HfO2 (monoclinic, (001) orientation) on SiO2 (amorphous), Si atom (bonded to 3 O at 1.62 to 1.65 Å and 1 Si at 2.32 Å; 1.3 Å from the defect's centre; 5.2 Å into the amorphous SiO2 from the interface) at an O vacancy (charge 0; 6.2 Å into the amorphous SiO2 from the interface) in a stack by HSE06 ΔSCF (remark: atoms' shifts narrowly missed their lab check; one small model of the interface; the frozen core made Si's shifts 12% too large in test molecules) => Si 2p core-level shift with respect to the mean binding energy in the interior of a-SiO2 without the defect -0.86 eV
nitrided SiO2 on Si(001), Si atom (bonded to 4 O at 1.61 to 1.63 Å; bonded to the added O; 5.7 Å into the amorphous SiO2 from the other interface) at a Si dangling bond (backed by three O) with added OH (charge 0; 5.4 Å into the amorphous SiO2 from the interface) in a stack by PBEsol ΔSCF on HSE06 geometries (remark: atoms' shifts narrowly missed their lab check; one small model of the interface; the frozen core made Si's shifts 12% too large in test molecules; includes this model's interface dipole) => BE(Si 2p) − mean BE(Si 2p inside defect-free Si) 3.60 eV, silicon 2p chemical shift excluding final-state screening, referred to the average photoemission line inside the Si without the defect 1.28 eV, contribution of final-state effects to ΔEB(Si 2p), measured from the mean EB inside the Si without the defect 2.32 eV
SiO2 on 4H-SiC(11-20), Si atom (bonded to 2 O at 1.62 to 1.74 Å and 2 C at 1.86 to 1.88 Å; 1.9 Å from the defect's centre; 0.7 Å into the 4H-SiC from the interface) at a C vacancy (charge 0; 0.8 Å into the 4H-SiC from the interface) in a stack by HSE06 ΔSCF (remark: atoms' shifts narrowly missed their lab check; one small model of the interface; atoms move off their sites; the frozen core made Si's shifts 12% too large in test molecules) => Si 2p XPS chemical shift from the mean binding energy in the defect-free 4H-SiC interior 1.56 eV